Task: estimate the LAK on r²SCAN geometries result for an In atom (neighbours O at 2.11, 2.12, 2.17, 2.17 and 2.21 Å; nearest metal Ga at 3.06 Å; 2.15 Å from the defect) at an O vacancy (charge +1; the missing O was bonded to 1 In and 2 Ga; nearest metals In at 2.1 Å, Ga at 2.2 Å, Ga at 2.4 Å, Ga at 3.2 Å and In at 3.8 Å) in non-crystalline In–Ga–Zn oxide with [In]:[Ga]:[Zn] = 3:2:1 (remark: not checked against measurements; a learned potential made the glass; the isotropic part lacks core polarization; this form is never the stable one in HSE06).
Answer: Fermi contact term for ¹¹⁵In 62.0 MHz, principal hyperfine parameter Aii of ¹¹⁵In (smallest in magnitude) 56.0 MHz, second-strongest principal hyperfine coupling to the indium-115 nucleus 57.0 MHz and ¹¹⁵In hyperfine coupling tensor principal component (largest in magnitude) 72.0 MHz

Task: estimate the LAK on r²SCAN geometries result for an In atom (neighbours O at 2.13, 2.18, 2.20, 2.22 and 2.46 Å; nearest metal Zn at 3.15 Å; 1.93 Å from the defect) with the most spin in its sphere at an O vacancy (charge +1; the missing O was bonded to 1 In, 1 Ga and 1 Zn; nearest metals In at 1.9 Å, Zn at 2.0 Å, Ga at 2.7 Å, Zn at 3.4 Å and Ga at 3.5 Å) in non-crystalline In–Ga–Zn oxide with [In]:[Ga]:[Zn] = 1:2:1 (remark: not checked against measurements; a learned potential made the glass; it may ionize in a larger cell; the isotropic part lacks core polarization; this form is never the stable one in HSE06).
Answer: Fermi contact term for ¹¹⁵In 3666 MHz, principal hyperfine parameter Aii of ¹¹⁵In (smallest in magnitude) 3595 MHz, second-strongest principal hyperfine coupling to the indium-115 nucleus 3596 MHz and ¹¹⁵In hyperfine coupling tensor principal component (largest in magnitude) 3809 MHz

Task: estimate the LAK on r²SCAN geometries result for an In atom (neighbours O at 2.12, 2.12, 2.13, 2.17, 2.39 and 2.47 Å; nearest metal Ga at 3.19 Å; 4.44 Å from the defect) at an O vacancy (charge +1; the missing O was bonded to 3 Ga; nearest metals Ga at 1.6 Å, Ga at 1.9 Å, Ga at 2.2 Å, In at 3.2 Å and Ga at 3.7 Å) in amorphous indium-gallium oxide (1:2 In:Ga) (remark: not checked against measurements; a learned potential made the glass; the isotropic part lacks core polarization; this form is never the stable one in HSE06).
Answer: Fermi contact term for ¹¹⁵In 139 MHz, principal hyperfine parameter Aii of ¹¹⁵In (smallest in magnitude) 135 MHz, second-strongest principal hyperfine coupling to the indium-115 nucleus 135 MHz and ¹¹⁵In hyperfine coupling tensor principal component (largest in magnitude) 147 MHz

Task: estimate the LAK on r²SCAN geometries result for an In atom (neighbours O at 2.02, 2.11, 2.12, 2.13 and 2.21 Å; nearest metal Ga at 3.01 Å; 2.69 Å from the defect) at interstitial H (charge 0; as H on metal; nearest metals In at 2.1 Å, In at 2.7 Å, In at 2.8 Å, Zn at 3.0 Å and In at 3.4 Å) in reduced-density amorphous InGaZnO4 (ρ = 5.53 g cm⁻³) (remark: a learned potential made the glass; the isotropic part lacks core polarization; this form is never the stable one in HSE06).
Answer: Fermi contact term for ¹¹⁵In -118 MHz, principal hyperfine parameter Aii of ¹¹⁵In (smallest in magnitude) -114 MHz, second-strongest principal hyperfine coupling to the indium-115 nucleus -116 MHz and ¹¹⁵In hyperfine coupling tensor principal component (largest in magnitude) -125 MHz

Q: What does HSE06 on r²SCAN geometries give for an In atom (neighbours O at 2.17, 2.17, 2.18, 2.19, 2.25 and 2.25 Å; nearest metal Zn at 2.98 Å; 4.71 Å from the defect) at an O vacancy (charge +1; the missing O was bonded to 4 Zn; nearest metals Zn at 1.9 Å, Zn at 2.0 Å, Zn at 2.3 Å, Zn at 2.5 Å and Zn at 2.6 Å) in non-crystalline In–Ga–Zn oxide with [In]:[Ga]:[Zn] = 1:3:6 (remark: not checked against measurements; a learned potential made the glass; it may ionize in a larger cell; this method's Ga and In couplings were 30 to 70% too small in two measured radicals; the isotropic part lacks core polarization; this form is never the stable one in HSE06)?
A: The Fermi contact term for ¹¹⁵In is 113 MHz, the principal hyperfine parameter Aii of ¹¹⁵In (smallest in magnitude) is 112 MHz, the second-strongest principal hyperfine coupling to the indium-115 nucleus is 112 MHz and the ¹¹⁵In hyperfine coupling tensor principal component (largest in magnitude) is 114 MHz.

Q: What does HSE06 on r²SCAN geometries give for an In atom (neighbours O at 2.13, 2.19, 2.20, 2.23 and 2.32 Å; nearest metal In at 3.06 Å; 1.85 Å from the defect) with the most spin in its sphere at an O vacancy (charge +1; the missing O was bonded to 3 In; nearest metals In at 1.9 Å, In at 2.0 Å, In at 2.1 Å, In at 3.5 Å and In at 3.8 Å) in amorphous indium-zinc oxide (5:1 In:Zn) (remark: not checked against measurements; a learned potential made the glass; it may ionize in a larger cell; this method's Ga and In couplings were 30 to 70% too small in two measured radicals; the isotropic part lacks core polarization; this form is never the stable one in HSE06)?
A: The Fermi contact term for ¹¹⁵In is 1432 MHz, the principal hyperfine parameter Aii of ¹¹⁵In (smallest in magnitude) is 1390 MHz, the second-strongest principal hyperfine coupling to the indium-115 nucleus is 1391 MHz and the ¹¹⁵In hyperfine coupling tensor principal component (largest in magnitude) is 1515 MHz.

Q: What does HSE06 on r²SCAN geometries give for an In atom (neighbours O at 2.04, 2.06, 2.09, 2.21 and 2.42 Å; nearest metal Zn at 3.10 Å; 2.66 Å from the defect) at interstitial H (charge 0; as H on metal; nearest metals Zn at 1.7 Å, Zn at 2.3 Å, In at 2.7 Å, Ga at 2.7 Å and Zn at 3.0 Å) in non-crystalline In–Ga–Zn oxide with [In]:[Ga]:[Zn] = 1:1:2 (remark: a learned potential made the glass; this method's Ga and In couplings were 30 to 70% too small in two measured radicals; the isotropic part lacks core polarization; this form is never the stable one in HSE06)?
A: The Fermi contact term for ¹¹⁵In is -84.2 MHz, the principal hyperfine parameter Aii of ¹¹⁵In (smallest in magnitude) is -82.4 MHz, the second-strongest principal hyperfine coupling to the indium-115 nucleus is -84.5 MHz and the ¹¹⁵In hyperfine coupling tensor principal component (largest in magnitude) is -85.7 MHz.

Q: What does r²SCAN give for an In atom (neighbours O at 2.13, 2.16, 2.18, 2.27, 2.28 and 2.31 Å; nearest metal Zn at 3.08 Å; 5.89 Å from the defect) at an O vacancy (charge +1; the missing O was bonded to 2 In and 1 Zn; nearest metals Zn at 2.0 Å, In at 2.0 Å, In at 2.0 Å, In at 3.6 Å and Zn at 3.6 Å) in amorphous In-Zn oxide (In:Zn = 2:1) (remark: not checked against measurements; a learned potential made the glass; the structure isn't a minimum in HSE06; it may ionize in a larger cell; this method's Ga and In couplings were 30 to 70% too small in two measured radicals; the isotropic part lacks core polarization; this form is never the stable one in HSE06)?
A: The Fermi contact term for ¹¹⁵In is 54.1 MHz, the principal hyperfine parameter Aii of ¹¹⁵In (smallest in magnitude) is 52.2 MHz, the second-strongest principal hyperfine coupling to the indium-115 nucleus is 52.6 MHz and the ¹¹⁵In hyperfine coupling tensor principal component (largest in magnitude) is 57.5 MHz.

Q: What does LAK on r²SCAN geometries give for an In atom (neighbours O at 2.08, 2.09, 2.15 and 2.32 Å; nearest metal Zn at 3.01 Å; 2.03 Å from the defect) with the most spin in its sphere at an O vacancy (charge +1; the missing O was bonded to 4 In; nearest metals In at 2.0 Å, In at 2.4 Å, In at 2.6 Å, In at 2.6 Å and Zn at 3.3 Å) in non-crystalline In–Ga–Zn oxide with [In]:[Ga]:[Zn] = 5:1:3 (remark: not checked against measurements; a learned potential made the glass; it may ionize in a larger cell; the isotropic part lacks core polarization)?
A: The Fermi contact term for ¹¹⁵In is 3775 MHz, the principal hyperfine parameter Aii of ¹¹⁵In (smallest in magnitude) is 3691 MHz, the second-strongest principal hyperfine coupling to the indium-115 nucleus is 3694 MHz and the ¹¹⁵In hyperfine coupling tensor principal component (largest in magnitude) is 3941 MHz.

Q: What does LAK on r²SCAN geometries give for an In atom (neighbours O at 2.10, 2.13, 2.17, 2.20 and 2.22 Å; nearest metal Zn at 2.99 Å; 2.16 Å from the defect) at an O vacancy holding one H (charge 0; as H on metal; the missing O was bonded to 1 In and 3 Zn; nearest metals Zn at 1.9 Å, Zn at 2.0 Å, In at 2.2 Å, Zn at 2.2 Å and Zn at 3.1 Å) in amorphous In-Ga-Zn oxide (In:Ga:Zn = 5:1:6) (remark: not checked against measurements; a learned potential made the glass; it may ionize in a larger cell; the isotropic part lacks core polarization; this form is never the stable one in HSE06)?
A: The Fermi contact term for ¹¹⁵In is 116 MHz, the principal hyperfine parameter Aii of ¹¹⁵In (smallest in magnitude) is 110 MHz, the second-strongest principal hyperfine coupling to the indium-115 nucleus is 111 MHz and the ¹¹⁵In hyperfine coupling tensor principal component (largest in magnitude) is 127 MHz.

Task: estimate the r²SCAN result for an In atom (neighbours O at 2.04, 2.07, 2.11, 2.15 and 2.31 Å; nearest metal Ga at 3.03 Å; 5.08 Å from the defect) at an O vacancy (charge +1; the missing O was bonded to 2 In and 1 Ga; nearest metals In at 2.0 Å, In at 3.0 Å, Ga at 3.1 Å, Ga at 3.2 Å and Ga at 3.3 Å) in amorphous indium-gallium oxide (1:1 In:Ga) (remark: not checked against measurements; a learned potential made the glass; this method's Ga and In couplings were 30 to 70% too small in two measured radicals; the isotropic part lacks core polarization; this form is never the stable one in HSE06).
Answer: Fermi contact term for ¹¹⁵In 134 MHz, principal hyperfine parameter Aii of ¹¹⁵In (smallest in magnitude) 130 MHz, second-strongest principal hyperfine coupling to the indium-115 nucleus 131 MHz and ¹¹⁵In hyperfine coupling tensor principal component (largest in magnitude) 140 MHz

Task: estimate the HSE06 on r²SCAN geometries result for an In atom (neighbours O at 2.09, 2.10, 2.18, 2.26 and 2.28 Å; nearest metal Ga at 2.92 Å; 2.17 Å from the defect) at an O vacancy (charge +1; the missing O was bonded to 1 In and 2 Ga; nearest metals Ga at 1.9 Å, In at 2.2 Å, Ga at 2.4 Å, Ga at 3.4 Å and Ga at 3.7 Å) in amorphous indium-gallium oxide (1:5 In:Ga) (remark: not checked against measurements; a learned potential made the glass; this method's Ga and In couplings were 30 to 70% too small in two measured radicals; the isotropic part lacks core polarization; this form is never the stable one in HSE06).
Answer: Fermi contact term for ¹¹⁵In 831 MHz, principal hyperfine parameter Aii of ¹¹⁵In (smallest in magnitude) 800 MHz, second-strongest principal hyperfine coupling to the indium-115 nucleus 803 MHz and ¹¹⁵In hyperfine coupling tensor principal component (largest in magnitude) 889 MHz